Computed values

When a-InGaZnO₄ containing one V_O (cooling rate = 3 K/ps) (168-atom model no. 6) is calculated with DD-PBE0 + transition-state theory with r²SCAN prefactors (remark: a learned potential made the glass; not checked against measurements), the log10 of the defect's diffusivity in cm²/s (charge +2, at 100 °C) is -21.3, the log10 of the defect's diffusivity in cm²/s (charge +2, at 200 °C) is -17.1, the log10 of the defect's diffusivity in cm²/s (charge +2, at 300 °C) is -14.3 and the log10 of the defect's diffusivity in cm²/s (charge +2, at 400 °C) is -12.5. When interstitial H in amorphous Ga-Zn oxide (Ga:Zn = 1:2) (156-atom sample no. 3) is calculated with HSE06 (relaxed in HSE06) + transition-state theory with r²SCAN prefactors (remark: a learned potential made the glass; the activation energy is too high, to judge by measurements), the log10 of the defect's diffusivity in cm²/s (at 100 °C, Fermi level at the conduction band minimum, with trapping at charge -1) is -18.8, the log10 of the defect's diffusivity in cm²/s (at 200 °C, Fermi level at the conduction band minimum, with trapping at charge -1) is -14.8, the log10 of the defect's diffusivity in cm²/s (at 300 °C, Fermi level at the conduction band minimum, with trapping at charge -1) is -12.3 and the log10 of the defect's diffusivity in cm²/s (at 400 °C, Fermi level at the conduction band minimum, with trapping at charge -1) is -10.6. We ran r²SCAN + transition-state theory on missing oxygen atom in amorphous In-Ga-Zn oxide with In, Ga and Zn in the atomic ratio 1:4:1 (174-atom model no. 5) (remark: a learned potential made the glass; not checked against measurements) and found that its log10 of the defect's diffusivity in cm²/s (at 100 °C, Fermi level at the conduction band minimum, with trapping at charge 0) is -19.4, its log10 of the defect's diffusivity in cm²/s (at 200 °C, Fermi level at the conduction band minimum, with trapping at charge 0) is -15.7, its log10 of the defect's diffusivity in cm²/s (at 300 °C, Fermi level at the conduction band minimum, with trapping at charge 0) is -13.3 and its log10 of the defect's diffusivity in cm²/s (at 400 °C, Fermi level at the conduction band minimum, with trapping at charge 0) is -11.7. When H interstitial in amorphous Ga₂O₃ (180-atom model no. 6) is calculated with HISS + transition-state theory with r²SCAN prefactors (remark: a learned potential made the glass; the activation energy is too high, to judge by measurements; the highest saddle's energy is only estimated), the log10 of the defect's diffusivity in cm²/s (charge +1, at 100 °C) is -24.7, the log10 of the defect's diffusivity in cm²/s (charge +1, at 200 °C) is -19.9, the log10 of the defect's diffusivity in cm²/s (charge +1, at 300 °C) is -16.8 and the log10 of the defect's diffusivity in cm²/s (charge +1, at 400 °C) is -14.6. When missing oxygen atom in amorphous In-Ga-Zn oxide with In, Ga and Zn in the atomic ratio 1:2:1 (average of all samples) is calculated with HSE06 (relaxed in HSE06) + transition-state theory with r²SCAN prefactors (remark: a learned potential made the glass; not checked against measurements), the log10 of the defect's diffusivity in cm²/s (at 100 °C, Fermi level at the conduction band minimum, with trapping at charge 0) is -23.7, the log10 of the defect's diffusivity in cm²/s (at 200 °C, Fermi level at the conduction band minimum, with trapping at charge 0) is -18.9, the log10 of the defect's diffusivity in cm²/s (at 300 °C, Fermi level at the conduction band minimum, with trapping at charge 0) is -15.8 and the log10 of the defect's diffusivity in cm²/s (at 400 °C, Fermi level at the conduction band minimum, with trapping at charge 0) is -13.7. When missing oxygen atom in amorphous In-Ga-Zn oxide with In, Ga and Zn in the atomic ratio 1:1:2 (162-atom model no. 4) is calculated with r²SCAN + transition-state theory (remark: a learned potential made the glass; not checked against measurements; corrected for the glass's own relaxation), the log10 of the defect's diffusivity in cm²/s (at 100 °C, Fermi level at the conduction band minimum, with trapping at charge 0) is -15.5, the log10 of the defect's diffusivity in cm²/s (at 200 °C, Fermi level at the conduction band minimum, with trapping at charge 0) is -12.5, the log10 of the defect's diffusivity in cm²/s (at 300 °C, Fermi level at the conduction band minimum, with trapping at charge 0) is -10.7 and the log10 of the defect's diffusivity in cm²/s (at 400 °C, Fermi level at the conduction band minimum, with trapping at charge 0) is -9.5. When missing oxygen atom in amorphous In-Ga-Zn oxide with In, Ga and Zn in the atomic ratio 4:1:1 (174-atom model no. 1) is calculated with HSE06 + transition-state theory with r²SCAN prefactors (remark: a learned potential made the glass; not checked against measurements; the highest saddle's energy is only estimated), the log10 of the defect's diffusivity in cm²/s (charge +2, at 100 °C) is -20.4, the log10 of the defect's diffusivity in cm²/s (charge +2, at 200 °C) is -16.3, the log10 of the defect's diffusivity in cm²/s (charge +2, at 300 °C) is -13.6 and the log10 of the defect's diffusivity in cm²/s (charge +2, at 400 °C) is -11.6. We ran DD-PBE0 + transition-state theory with r²SCAN prefactors on vacant O site in amorphous Ga–Zn oxide (Ga:Zn = 5:1) (174-atom model no. 8) (remark: a learned potential made the glass; not checked against measurements) and found that its log10 of the defect's diffusivity in cm²/s (charge +2, at 100 °C) is -26.5, its log10 of the defect's diffusivity in cm²/s (charge +2, at 200 °C) is -21.2, its log10 of the defect's diffusivity in cm²/s (charge +2, at 300 °C) is -17.7 and its log10 of the defect's diffusivity in cm²/s (charge +2, at 400 °C) is -15.3. We ran HSE06 (relaxed in HSE06) + transition-state theory with r²SCAN prefactors on missing oxygen atom in amorphous In-Ga-Zn oxide with In, Ga and Zn in the atomic ratio 2:1:2 (average of all samples) (remark: a learned potential made the glass; not checked against measurements) and found that its log10 of the defect's diffusivity in cm²/s (at 100 °C, Fermi level at the conduction band minimum, with trapping at charge 0) is -20.5, its log10 of the defect's diffusivity in cm²/s (at 200 °C, Fermi level at the conduction band minimum, with trapping at charge 0) is -16.5, its log10 of the defect's diffusivity in cm²/s (at 300 °C, Fermi level at the conduction band minimum, with trapping at charge 0) is -14.0 and its log10 of the defect's diffusivity in cm²/s (at 400 °C, Fermi level at the conduction band minimum, with trapping at charge 0) is -12.2. When an O vacancy in amorphous In-Ga-Zn oxide (In:Ga:Zn = 1:3:6) (154-atom sample no. 4) is calculated with HISS + transition-state theory with r²SCAN prefactors (remark: a learned potential made the glass; not checked against measurements; corrected for the glass's own relaxation), the log10 of the defect's diffusivity in cm²/s (charge +2, at 100 °C) is -20.0, the log10 of the defect's diffusivity in cm²/s (charge +2, at 200 °C) is -15.8, the log10 of the defect's diffusivity in cm²/s (charge +2, at 300 °C) is -13.1 and the log10 of the defect's diffusivity in cm²/s (charge +2, at 400 °C) is -11.2. We ran HISS + transition-state theory with r²SCAN prefactors on missing oxygen atom in amorphous In-Ga-Zn oxide with In, Ga and Zn in the atomic ratio 4:2:3 (168-atom model no. 2) (remark: a learned potential made the glass; not checked against measurements) and found that its log10 of the defect's diffusivity in cm²/s (charge +2, at 100 °C) is -20.3, its log10 of the defect's diffusivity in cm²/s (charge +2, at 200 °C) is -16.2, its log10 of the defect's diffusivity in cm²/s (charge +2, at 300 °C) is -13.6 and its log10 of the defect's diffusivity in cm²/s (charge +2, at 400 °C) is -11.8. We ran HISS + transition-state theory with r²SCAN prefactors on interstitial H in amorphous In-Ga oxide (In:Ga = 2:1) (180-atom sample no. 8) (remark: a learned potential made the glass; the activation energy is too high, to judge by measurements) and found that its log10 of the defect's diffusivity in cm²/s (charge +1, at 100 °C) is -20.9, its log10 of the defect's diffusivity in cm²/s (charge +1, at 200 °C) is -16.6, its log10 of the defect's diffusivity in cm²/s (charge +1, at 300 °C) is -13.9 and its log10 of the defect's diffusivity in cm²/s (charge +1, at 400 °C) is -11.9. When missing oxygen atom in amorphous In-Ga-Zn oxide with In, Ga and Zn in the atomic ratio 3:1:1 (168-atom model no. 6) is calculated with DD-PBE0 + transition-state theory with r²SCAN prefactors (remark: a learned potential made the glass; not checked against measurements), the log10 of the defect's diffusivity in cm²/s (charge +2, at 100 °C) is -23.7, the log10 of the defect's diffusivity in cm²/s (charge +2, at 200 °C) is -18.5, the log10 of the defect's diffusivity in cm²/s (charge +2, at 300 °C) is -15.1 and the log10 of the defect's diffusivity in cm²/s (charge +2, at 400 °C) is -12.8. We ran DD-PBE0 + transition-state theory with r²SCAN prefactors on missing oxygen atom in amorphous In-Ga-Zn oxide with In, Ga and Zn in the atomic ratio 2:3:1 (174-atom model no. 8) (remark: a learned potential made the glass; not checked against measurements; corrected for the glass's own relaxation) and found that its log10 of the defect's diffusivity in cm²/s (at 100 °C, Fermi level at the conduction band minimum, with trapping at charge 0) is -24.5, its log10 of the defect's diffusivity in cm²/s (at 200 °C, Fermi level at the conduction band minimum, with trapping at charge 0) is -19.4, its log10 of the defect's diffusivity in cm²/s (at 300 °C, Fermi level at the conduction band minimum, with trapping at charge 0) is -16.2 and its log10 of the defect's diffusivity in cm²/s (at 400 °C, Fermi level at the conduction band minimum, with trapping at charge 0) is -13.8. We ran HSE06 + transition-state theory with r²SCAN prefactors on missing oxygen atom in amorphous In-Ga-Zn oxide with In, Ga and Zn in the atomic ratio 10:1:1 (177-atom model no. 4) (remark: a learned potential made the glass; not checked against measurements; a lower path may be missing) and found that its log10 of the defect's diffusivity in cm²/s (charge +2, at 100 °C) is -18.4, its log10 of the defect's diffusivity in cm²/s (charge +2, at 200 °C) is -14.9, its log10 of the defect's diffusivity in cm²/s (charge +2, at 300 °C) is -12.6 and its log10 of the defect's diffusivity in cm²/s (charge +2, at 400 °C) is -11.1. When vacant O site in amorphous In–Zn oxide (In:Zn = 2:1) (average of all samples) is calculated with DD-PBE0 + transition-state theory with r²SCAN prefactors (remark: a learned potential made the glass; not checked against measurements), the log10 of the defect's diffusivity in cm²/s (charge +2, at 100 °C) is -16.0, the log10 of the defect's diffusivity in cm²/s (charge +2, at 200 °C) is -12.8, the log10 of the defect's diffusivity in cm²/s (charge +2, at 300 °C) is -10.7 and the log10 of the defect's diffusivity in cm²/s (charge +2, at 400 °C) is -9.3. We ran HSE06 + transition-state theory with r²SCAN prefactors on H_i in a-Ga-Zn-O (Ga:Zn = 1:5) (150-atom model no. 3) (remark: a learned potential made the glass; the activation energy is too high, to judge by measurements) and found that its log10 of the defect's diffusivity in cm²/s (charge +1, at 100 °C) is -14.5, its log10 of the defect's diffusivity in cm²/s (charge +1, at 200 °C) is -11.7, its log10 of the defect's diffusivity in cm²/s (charge +1, at 300 °C) is -10.0 and its log10 of the defect's diffusivity in cm²/s (charge +1, at 400 °C) is -8.8. We ran DD-PBE0 + transition-state theory with r²SCAN prefactors on vacant O site in amorphous In–Ga oxide (In:Ga = 1:5) (180-atom model no. 3) (remark: a learned potential made the glass; not checked against measurements; corrected for the glass's own relaxation) and found that its log10 of the defect's diffusivity in cm²/s (charge +2, at 100 °C) is -27.0, its log10 of the defect's diffusivity in cm²/s (charge +2, at 200 °C) is -21.6, its log10 of the defect's diffusivity in cm²/s (charge +2, at 300 °C) is -18.1 and its log10 of the defect's diffusivity in cm²/s (charge +2, at 400 °C) is -15.6. We ran HSE06 (relaxed in HSE06) + transition-state theory with r²SCAN prefactors on missing oxygen atom in amorphous In-Ga-Zn oxide with In, Ga and Zn in the atomic ratio 3:2:1 (174-atom model no. 2) (remark: a learned potential made the glass; not checked against measurements; the highest saddle's energy is only estimated; corrected for the glass's own relaxation) and found that its log10 of the defect's diffusivity in cm²/s (at 100 °C, Fermi level at the conduction band minimum, with trapping at charge 0) is -21.6, its log10 of the defect's diffusivity in cm²/s (at 200 °C, Fermi level at the conduction band minimum, with trapping at charge 0) is -17.0, its log10 of the defect's diffusivity in cm²/s (at 300 °C, Fermi level at the conduction band minimum, with trapping at charge 0) is -14.0 and its log10 of the defect's diffusivity in cm²/s (at 400 °C, Fermi level at the conduction band minimum, with trapping at charge 0) is -11.9. When interstitial H in amorphous In-Ga oxide (In:Ga = 1:2) (180-atom sample no. 2) is calculated with DD-PBE0 + transition-state theory with r²SCAN prefactors (remark: a learned potential made the glass; the activation energy is too high, to judge by measurements), the log10 of the defect's diffusivity in cm²/s (at 100 °C, Fermi level at the conduction band minimum, with trapping at charge -1) is -21.7, the log10 of the defect's diffusivity in cm²/s (at 200 °C, Fermi level at the conduction band minimum, with trapping at charge -1) is -17.2, the log10 of the defect's diffusivity in cm²/s (at 300 °C, Fermi level at the conduction band minimum, with trapping at charge -1) is -14.2 and the log10 of the defect's diffusivity in cm²/s (at 400 °C, Fermi level at the conduction band minimum, with trapping at charge -1) is -12.1. When missing oxygen atom in amorphous In-Ga-Zn oxide with In, Ga and Zn in the atomic ratio 1:3:2 (168-atom model no. 1) is calculated with HISS + transition-state theory with r²SCAN prefactors (remark: a learned potential made the glass; not checked against measurements; corrected for the glass's own relaxation), the log10 of the defect's diffusivity in cm²/s (at 100 °C, Fermi level at the conduction band minimum, with trapping at charge 0) is -28.3, the log10 of the defect's diffusivity in cm²/s (at 200 °C, Fermi level at the conduction band minimum, with trapping at charge 0) is -22.5, the log10 of the defect's diffusivity in cm²/s (at 300 °C, Fermi level at the conduction band minimum, with trapping at charge 0) is -18.8 and the log10 of the defect's diffusivity in cm²/s (at 400 °C, Fermi level at the conduction band minimum, with trapping at charge 0) is -16.2. We ran DD-PBE0 + transition-state theory with r²SCAN prefactors on missing oxygen atom in amorphous In-Ga-Zn oxide with In, Ga and Zn in the atomic ratio 5:1:6 (162-atom model no. 6) (remark: a learned potential made the glass; not checked against measurements) and found that its log10 of the defect's diffusivity in cm²/s (charge +2, at 100 °C) is -13.4, its log10 of the defect's diffusivity in cm²/s (charge +2, at 200 °C) is -10.9, its log10 of the defect's diffusivity in cm²/s (charge +2, at 300 °C) is -9.3 and its log10 of the defect's diffusivity in cm²/s (charge +2, at 400 °C) is -8.2. We ran HSE06 (relaxed in HSE06) + transition-state theory with r²SCAN prefactors on H_i in a-In-Zn-O (In:Zn = 1:1) (162-atom model no. 2) (remark: a learned potential made the glass; the activation energy is too high, to judge by measurements) and found that its log10 of the defect's diffusivity in cm²/s (charge +1, at 100 °C) is -16.9, its log10 of the defect's diffusivity in cm²/s (charge +1, at 200 °C) is -13.9, its log10 of the defect's diffusivity in cm²/s (charge +1, at 300 °C) is -11.9 and its log10 of the defect's diffusivity in cm²/s (charge +1, at 400 °C) is -10.5. When an O vacancy in amorphous In-Ga-Zn oxide (In:Ga:Zn = 3:1:2) (mean over samples) is calculated with DD-PBE0 + transition-state theory with r²SCAN prefactors (remark: a learned potential made the glass; not checked against measurements), the log10 of the defect's diffusivity in cm²/s (charge +2, at 100 °C) is -20.8, the log10 of the defect's diffusivity in cm²/s (charge +2, at 200 °C) is -16.6, the log10 of the defect's diffusivity in cm²/s (charge +2, at 300 °C) is -13.9 and the log10 of the defect's diffusivity in cm²/s (charge +2, at 400 °C) is -12.1.